First-principles data

As measured, AlP (cubic, F-43m) has a density of 2.4 g/cm³ (300 K). At the GGA-PBEsol level, 2H-aluminum phosphide shows an a-axis lattice constant of 3.865 Å, a unit-cell parameter c of 6.346 Å, a density of 2.344 g/cm^3, a mean nearest-neighbour (NN) spacing of 2.369 Å and a minimum atomic pair distance r_min of 2.369 Å.
According to rev-vdW-DF2, a sheet of PbBrI (space group R3m) (2 layers) (remark: doubtful) has an IP of 6.52 eV.
At the LDA level, ScGa₃Al₂N₆ (space group Cm) (remark: doubtful: it includes the strain energy of another functional's geometry) shows a formation energy per atom of -1.28 eV/atom.
According to r²SCAN+D3(BJ), a neutral silicon vacancy (site 4 of 7) in ordered Sn₀.₁₂₅Si₀.₈₇₅C (space group Pm) (supercell of 32 atoms) has a computed largest gap near E_F of 1.307 eV and a computed energy of the lowest unoccupied state relative to the highest occupied state of 0.447 eV.
At the GGA-PBEsol level, the (100) surface plane of Co₂NiCu (space group I4/mmm) (5.1-Å-thick slab) shows a mean nearest-neighbour (NN) spacing of 2.416 Å, a height difference between the highest and lowest nuclei in the film of 3.495 Å and a minimum atomic pair distance r_min of 2.401 Å.
According to r²SCAN, an indium-on-aluminum substitution in AlBN₂ (space group P4̄m2) (1/8 substitution) has an a-axis lattice constant of 2.823 Å, a unit-cell parameter c of 4.172 Å, an average distance from the dopant site to its 4 nearest neighbors of 2.033 Å and an atomic volume change ΔΩ/Ω_0 of 3.042 %.
At the SCAN level, the (11-20) surface of Mg2AsI (space group P3m1) (4.1 Å film) shows an IP of 5.23 eV.
According to PBE+D3(BJ), an iodine-on-sulfur substitution (site 1 of 2) in In₃GaSe₂S₂ (space group P3m1) (I doping level: 25%) has an average distance from the dopant site to its 3 nearest neighbors of 3.086 Å and an atomic volume change ΔΩ/Ω_0 of 2.374 %.
Measurements on bulk Si (crystalline, Fd-3m) find a band gap of 1.1 eV. According to HSE, the (110) surface plane of c-silicon (7.7 Å layer with hydrogen surface passivation) has a computed energy band gap of 1.87 eV.
According to GGA-PBE, the (110) surface of CdSe (space group Fm-3m) (6.0 Å film) has a mean density of states in a window of roughly ±0.2 eV centred on E_F of 0.336 states/eV per atom.
According to PBE+D3(BJ), a 2D sheet of ZrSSe (space group P3̄m1) (number of layers: 1) has a computed lowest direct band-gap energy E_dir of 1.161 eV.
According to GGA-PBE, a neutral silicon vacancy in SiGe₂N₄ (space group P2₁/m) (supercell of 28 atoms) (remark: doubtful) has a net spin magnetization integrated over the cell of 4 μB.